First-principles data

compound & symmetry & functional & result \\
\hline
potassium tetraborate (K$_2$B$_4$O$_7$) & No. 2 & HSE06 hybrid DFT & calculated minimum direct band gap 6.58 eV \\
antifluorite magnesium germanide & No. 225 & DFT (PBE) & atomic volume 22.1 Å3/atom \\